DFT results

- YSc2AlN4 [#6]: SCAN volume 13.6 Å³/atom
- BaCdIn3 [I-4m2], +2% uniaxial strain along [100]: DFT (r2SCAN) density of states within about 0.2 eV of the Fermi level 0.346 states/eV per atom, energy relative to the unstrained cell 1.898 meV/atom, uniaxial stress, positive in tension 0.832 GPa